Computed values

Formula; Symmetry; Case; Method; Total spin magnetic moment of the cell [μB]; Maximum local spin moment [μB]
KNa₄I₅; No. 71; neutral vacant iodine site (Va_I) (site 2 of 3), 30-atom cell; rSCAN; 1; 0.015
LaO₂; No. 71; substitutional titanium impurity at the lanthanum site (Ti_La), 1 in 10; GGA-PBEsol; 1; 0.190